Compound  Space group  Theory  Result
NASICON-type NaSn2(PO4)3  R-3c  DFT-r2SCAN  average Bader volume of Na 9.4 Å3; average Bader volume of Sn 9.3 Å3; average Bader volume of P 2.7 Å3; average Bader volume of O 16.7 Å3
hexagonal LaSc6Zr2  P-6m2  DFT-r2SCAN  distance between nearest scandium atoms 3.06 Å; first-neighbor distance r(Sc–Zr) 3.14 Å; distance between nearest lanthanum atoms 3.31 Å
rhombohedral TbZnPO  R-3m  DFT-r2SCAN  electron band mass 0.84 m_e
orthorhombic Hf4AlC2  Cmcm  DFT-r2SCAN  average imaginary part of the interband relative permittivity (800–2500 nm) 22
LaBiS  I4/mmm  r²SCAN+rVV10  D(EF) 0.089 per eV per atom
monoclinic KMgCoCl5  C2/c  r²SCAN+U+rVV10 shifted to the HSE06 gap  n (λ = 589 nm, E at 4° to a) 1.69; n (E ∥ b, λ = 589 nm) 1.70; refractive index approximately perpendicular to (001) at a wavelength of 589 nm 1.71
triclinic CaSn2S5  P-1  r²SCAN+rVV10 shifted to the HSE06 gap  n (λ = 589 nm, E at 42° to a) 2.85; principal refractive index at 589 nm (44° from b) 2.95; refractive index at 27° from [001] at a wavelength of 589 nm 3.02
monoclinic La3Pt2Zn4  C2/m  DFT-r2SCAN  volume 22 Å^3/atom
monoclinic HgI3  C2  r²SCAN+rVV10 shifted to the HSE06 gap  computed absorption edge offset above Eg 0.10 eV; direct optical absorption onset E_onset at 10 μm⁻¹ 2.67 eV; direct optical absorption coefficient α at λ = 589 nm 0.00 per μm; theoretical maximum power conversion efficiency of a 0.5 μm thick solar cell from direct absorption 11.9 %
orthorhombic AgScPuS4  Imma  DFT-r2SCAN  E_form -1.6 eV per atom
RbMnPdCl6  Cm  r²SCAN+U+rVV10  largest on-site spin moment (sphere-integrated) 4.34 μ_B
orthorhombic Te6O11Cl2  Cmcm  r²SCAN+rVV10  hole effective mass along [010] 1.8 m_e; mh* (∥ c) 2.6 m_e; mh* along a 17 m_e
hexagonal titanium digermanide  P6222  DFT-r2SCAN  stiffness coefficient c11 259 GPa; stiffness coefficient c12 46.8 GPa; stiffness coefficient c13 48.6 GPa; stiffness coefficient c33 328 GPa; stiffness coefficient c44 80.4 GPa
triclinic Mg7Ga2Al2  P-1  DFT-r2SCAN  size of the Al NMR quadrupolar coupling CQ 5.00 MHz; frequency of the uppermost Al NQR line 1.44 MHz
orthorhombic Rh5Ga2Ge  Pbam  DFT-r2SCAN  E_form -0.6 eV per atom
In4Te3  Pnnm  r²SCAN+rVV10 shifted to the HSE06 gap  refractive index na at 589 nm 4.68; n (E ∥ b, λ = 589 nm) 4.40; refractive index at 589 nm for light polarized along c 4.77